Calculated properties

1. BaSrMn$_{2}$O$_{6}$(10$\bar{1}$2) (P6$_{3}$/mmc): r2SCAN+U surface energy σ 1.3 J/m²
2. Ag$_{2}$HgGeSe$_{4}$(101) (I$\bar{4}$): r2SCAN surface energy σ 0.2 J/m²
3. LiGeSbTe$_{3}$(11$\bar{2}$0) (P3m1): r2SCAN surface energy σ 0.3 J/m²
4. Cu$_{12}$Al$_{3}$Si(112) (P4/mmm): r2SCAN surface energy σ 1.6 J/m²
5. Sr2GeSe4 (Ama2), (110) surface: r2SCAN+rVV10 surface energy σ 0.5 J/m²
6. SrAu2O4 (I41/a), (121) surface: r2SCAN surface energy σ 1.3 J/m²
7. Nb3AlC2 (P63/mmc), (20-21) surface: r2SCAN surface energy σ 2.3 J/m²
8. HfRuGe(20$\bar{2}$1) (P$\bar{6}$2m): r2SCAN surface energy σ 2.0 J/m²
9. Ba$_{3}$Hf$_{2}$O$_{7}$(001) (I4/mmm): r2SCAN surface energy σ 0.6 J/m²
10. ZnAl$_{2}$Se$_{2}$S$_{2}$(110) (C2): r2SCAN+rVV10 (remark: may be polar) surface energy σ 0.7 J/m²
11. TcCo$_{2}$In$_{4}$(001) (P4/mmm): r2SCAN surface energy σ 1.4 J/m²
12. Y2Ni4GaSi3 (P-4m2), (103) surface, no spin: r2SCAN surface energy σ 1.7 J/m²
13. HoGa (Cmcm), (010) surface: r2SCAN+rVV10 surface energy σ 1.1 J/m²
14. α-MgAgSb(001): r2SCAN surface energy σ 0.5 J/m²
15. Pd$_{5}$Te$_{6}$(021) (C2/m): r2SCAN surface energy σ 0.3 J/m²
16. ReOs$_{3}$(221) (Pm$\bar{3}$m): r2SCAN surface energy σ 3.2 J/m²
17. MgFeTi$_{4}$O$_{10}$(302) (Amm2): r2SCAN (remark: may be polar) surface energy σ 0.9 J/m²
18. rock-salt PbPo(331): r2SCAN+rVV10 surface energy σ 0.5 J/m²
19. PbNiF$_{6}$(01$\bar{1}$2) (R$\bar{3}$): r2SCAN surface energy σ 0.5 J/m²
20. SnAsN$_{3}$(10$\bar{2}$) (P2$_{1}$): r2SCAN (remark: may be polar) surface energy σ 0.8 J/m²
21. Sc$_{3}$Ge$_{7}$(151) (Cmmm): r2SCAN surface energy σ 0.9 J/m²
22. Ti5InAl4 (P4/mmm), (110) surface: r2SCAN surface energy σ 1.7 J/m²
23. Zr$_{4}$N(221) (Cmce): r2SCAN surface energy σ 1.9 J/m²
24. Al$_{17}$O$_{21}$N$_{3}$(1$\bar{1}$1) (P1): r2SCAN surface energy σ 2.0 J/m²